DFT results

Q: What does r²SCAN+rVV10 give for a Mo atom (bonded to 6 F, and to O of the surface) of intact adsorbed MoF6 on bare MgO(100) (coverage 0.71 per nm²) (remark: a bond of the surface opens)?
A: The Mo-F bond length (min) is 1.85 Å, the maximum Mo–F bond length is 1.94 Å, the length of the Mo-O bond to the substrate is 1.92 Å and the height h above the top non-H atom of the adsorbate-free slab is 2.4 Å.